- MgZn2Se2Te in Imm2: LDA computed band gap 1.09 eV
- Y2SnN in R-3m: HSE06 computed band gap 0.00 eV
- γ-PdCl2 in P21/c: rev-vdW-DF2 computed band gap 0.36 eV
- (110)-oriented Co5Si surface in P4/mmm, 3.6 Å thick layer: HSE06 computed band gap 0.00 eV
- Y4C2Te in R-3m: PBEsol computed band gap 0.00 eV
- LaNiCuGa in R3m, (11-20) surface, 4.2 Å film: HSE12s computed band gap 0.00 eV
- Ag2TeI4 in I4/m, (100) surface, 16.0 Å film: HLE17 computed band gap 1.16 eV
- (100)-oriented TiNi2Al5 surface in I4/mmm, 5.9 Å thick layer: HSE12s computed band gap 0.00 eV
- RhMnNi2Se8 in C2/m: HSE06 (remark: not the ground state) computed band gap 0.00 eV
- Mg2AlGa3Ge2N8 in Cm: HSE06 computed band gap 1.83 eV
- (110)-oriented HfZrSi2 surface in P4/mmm, 13.3 Å thick layer: r2SCAN computed band gap 0.00 eV
- CdZn4O5 in I-4: r2SCAN+D4 computed band gap 0.78 eV
- (110)-oriented NaCl-type SrS surface, 6.3 Å thick layer: HSE06 computed band gap 2.22 eV; vs experimental value: bulk SrS (Fm-3m): band gap = 4.1 eV (298 K)
- (100)-oriented CsCaMnCl6 surface in C2, 3.5 Å thick layer: HSE06 computed band gap 2.32 eV
- Pt2PdNi6 in P42/mnm, (100) surface, 3.8 Å film: PBEsol+DMFT computed band gap 0.00 eV
- MgAg2SnTe2Se2 in Fmm2: PBEsol computed band gap 0.00 eV
- CuAgP2Se2 in Pmc21: HSE06 computed band gap 0.00 eV
- Rb2TeO2F4 in C2/m: GW (G0W0 from r2SCAN) computed band gap 7.01 eV
- CuMnGaSeS2 in P1: PBEsol+DMFT (remark: not the ground state) computed band gap 1.25 eV
- Ti2Ag in I4/mmm, (101) surface, 14.1 Å film: HISS computed band gap 0.00 eV
- Cu3Al3SiSe8 in P-4: MS2 computed band gap 1.74 eV
- (110)-oriented Mg3La4Y surface in P4/mmm, 8.2 Å thick layer: HSEsol computed band gap 0.00 eV
- Rb4Mg2IClBr6 in C2/m: evGW0@r2SCAN computed band gap 5.91 eV
- Ca2Pd4InSn, (10-10) film, about 8 Å thick, with Sr for the outermost Ca: HSE06 computed band gap 0.00 eV